Computed values

Compound, Symmetry, Theory, Calculated density [g/cm³], Energy relative to the most stable decomposition products [meV atom⁻¹], Cohesive energy [eV/atom], Total density of states (TDOS) at E_F [per eV per atom]
Cs3Ge, C2, DFT-r2SCAN, 2.49, 40, 1.60, 0.62
C4Li4Sn, P-3m1, DFT-r2SCAN, 2.42, 57, 4.61, 0.16